Formula; Space group; System; Functional; Result
Ti3Ru5RhAl3; P4mm; uniaxial [100] strain of +4.5%; PET-OMat-S (machine-learned potential); "energy relative to the unstrained cell 21.46 meV/atom; uniaxial stress, positive in tension 10.37 GPa"
CoPd; R-3m; uniaxial [0001] strain of -1.5%; MACE-MPA-0 (machine-learned potential); "energy relative to the unstrained cell 2.982 meV/atom; uniaxial stress, positive in tension -4.746 GPa"
ordered NiGe0.5Si0.5; Pmc2_1; (010)-plane biaxial strain: -0.5%; PET-MAD-S 1.6 (machine-learned potential); "energy relative to the unstrained cell 0.453 meV/atom; mean in-plane stress, positive in tension -1.150 GPa"
MgCdZnO3; P-3m1; (11-20)-plane biaxial strain: +2%; PBEsol; "energy relative to the unstrained cell 6.574 meV/atom; mean in-plane stress, positive in tension 5.267 GPa"